Computed values

Formula & Space group & Case & Functional & Computed band gap [eV] \\
\hline
Ta$_4$VB$_6$ & #65 & - & GGA-PBEsol & 0.00 \\
Pt$_5$GaAs & #123 & +3% shear strain between [100] and [001] & r2SCAN-L & 0.00 \\